Calculated properties

PBEsol predicts that trigonal MoSn4C5 (P3m1) has an enthalpy of formation of 0.8 eV/atom.
rev-vdW-DF2 predicts that trigonal Ti3S4SeTe (P3m1) has an enthalpy of formation of -1.3 eV/atom.
r2SCAN predicts that rhombohedral Pt6Te5S (R32) has an enthalpy of formation of -0.2 eV/atom.
LDA predicts that PbCdS2 (P3m1) has an enthalpy of formation of -0.5 eV/atom.
r2SCAN+rVV10 gives monoclinic FeNb2S6 (Cc) an enthalpy of formation of -1.0 eV/atom.
PBEsol gives hexagonal CaGaAl (P6_3/mmc) an enthalpy of formation of -0.4 eV/atom.
r2SCAN predicts that monoclinic In5AlP6 (Pm) has an enthalpy of formation of -0.4 eV/atom.
MS-B86bl predicts that orthorhombic Zn2CdTe3 (Cmc2_1) (remark: doubtful: it includes the strain energy of another functional's geometry) has an enthalpy of formation of -0.4 eV/atom.
rVV10 gives Nb2Sn3S10 (C2/m) an enthalpy of formation of -0.7 eV/atom.
PBEsol predicts that rhombohedral Pd2NiSi4 (R-3m) has an enthalpy of formation of -0.4 eV/atom.
r2SCAN+rVV10 gives rhombohedral Ni2SSe2 (R-3m) (remark: doubtful: it includes the strain energy of another functional's geometry) an enthalpy of formation of -0.3 eV/atom.
LDA predicts that orthorhombic CsKBi3 (Fmmm) (remark: doubtful: it includes the strain energy of another functional's geometry) has an enthalpy of formation of -0.3 eV/atom.
BLYP gives Ta3Ir2 (P4/mmm) an enthalpy of formation of -0.5 eV/atom.
SevenNet-0 (machine-learned potential) predicts that hexagonal Mn2Cu3Ge (P6_3/mmc) (remark: not the ground state) has an enthalpy of formation of 0.1 eV/atom.
r2SCAN predicts that WAl5 (R32) has an enthalpy of formation of -0.2 eV/atom.
BEEF-vdW predicts that SnPbAs2 (R3m) has an enthalpy of formation of 0.1 eV/atom.
r2SCAN+SOC predicts that orthorhombic HfV2N2 (Immm) has an enthalpy of formation of -1.3 eV/atom.
OFR2 predicts that orthorhombic Ag2Al (Cmcm) has an enthalpy of formation of -0.1 eV/atom.
PET-OMat-S (machine-learned potential) gives Sc4PtCo2Ga (R-3m) an enthalpy of formation of -0.6 eV/atom.
vdW-DF-C09 predicts that tetragonal Cs3FeO4 (I4/mmm) (remark: doubtful: it includes the strain energy of another functional's geometry) has an enthalpy of formation of -1.5 eV/atom.
MACE-MPA-0 (machine-learned potential) gives orthorhombic SrMg2Pd (Cmcm) an enthalpy of formation of -0.5 eV/atom.
vdW-DF-cx gives hexagonal Cd4IrAuIn2 (P-6m2) (remark: doubtful: it includes the strain energy of another functional's geometry) an enthalpy of formation of -0.1 eV/atom.
MACE-MPA-0 (machine-learned potential) gives rhombohedral Sr2AuO2I (R-3m) an enthalpy of formation of -2.0 eV/atom.
vdW-DF2 gives tetragonal La3Zn2N3P2 (I4/mmm) (remark: doubtful: it includes the strain energy of another functional's geometry) an enthalpy of formation of -0.9 eV/atom.
PET-MAD-S 1.6+D3(BJ) (machine-learned potential) predicts that In3GaAs3Bi (Cm) has an enthalpy of formation of -0.2 eV/atom.
r2SCAN predicts that tetragonal Cd4Bi2O (I4/mmm) has an enthalpy of formation of -0.2 eV/atom.
LAK predicts that orthorhombic CdHg3S3Se (Amm2) has an enthalpy of formation of -0.3 eV/atom.
PBEsol predicts that Y2HfScZn12 (P-6m2) has an enthalpy of formation of -0.3 eV/atom.
PBEsol predicts that tetragonal Ni12In3Sn (P4/mmm) has an enthalpy of formation of -0.1 eV/atom.
PET-OMat-S (machine-learned potential) predicts that tetragonal MgScBi (P4/nmm) has an enthalpy of formation of -0.4 eV/atom.
r2SCAN gives rhombohedral Hg4ZnSe5 (R-3m) an enthalpy of formation of -0.2 eV/atom.
SCAN gives orthorhombic HfWB2 (Amm2) (remark: doubtful: it includes the strain energy of another functional's geometry) an enthalpy of formation of -0.7 eV/atom.